First-principles data

At the RPBE level, Cu migration along the Σ5 (210)[001] symmetric tilt grain boundary in fcc Ir (remark: the same calculation in r2SCAN missed its lab check) shows a total activation energy for diffusion along [001] of 2.06 eV, a total activation energy for diffusion along [1-20] of 2.64 eV, an activation energy difference relative to bulk diffusion, along the easiest direction of -1.75 eV and a Q$_{gb}$,min − Q$_{bulk}$ + E$_{seg}$ of -1.93 eV. At the RPBE level, C diffusion along the Σ7 (111) twist grain boundary in fcc Cu (remark: the same calculation in r2SCAN missed its lab check) shows a total activation energy for diffusion along [3-2-1] of 0.70 eV, a total activation energy for diffusion along [14-5] of 0.70 eV, an activation energy difference relative to bulk diffusion, along the easiest direction of -0.35 eV and a Q$_{gb}$,min − Q$_{bulk}$ + E$_{seg}$ of -0.81 eV. According to RPBE, diffusion of P along the Cu(111)–TaN(0001) coincidence boundary, with N-terminated WC-type TaN (4:3 coincidence cell, rotation angle 30°, TaN strained by -0.6% and -0.6%) (remark: the same calculation in r2SCAN missed its lab check; an idealized interface) has a total activation energy for diffusion along [-101] of 1.05 eV, a total activation energy for diffusion along [1-21] of 1.05 eV, an activation energy difference relative to bulk diffusion, along the easiest direction of -0.25 eV and a Q$_{gb}$,min − Q$_{bulk}$ + E$_{seg}$ of -0.62 eV. According to DFT-PBEsol, C diffusion along the coincidence interface of Ir(111) with TiN(001) (16:11 coincidence cell, rotation angle 4.3°, TiN strained by 3.6% and 0.3%) (remark: the same calculation in r2SCAN missed its lab check; an idealized interface) has a total activation energy for diffusion along [-101] of 2.38 eV, a total activation energy for diffusion along [1-21] of 2.38 eV, an activation energy difference relative to bulk diffusion, along the easiest direction of 0.65 eV and a Q$_{gb}$,min − Q$_{bulk}$ + E$_{seg}$ of -1.94 eV.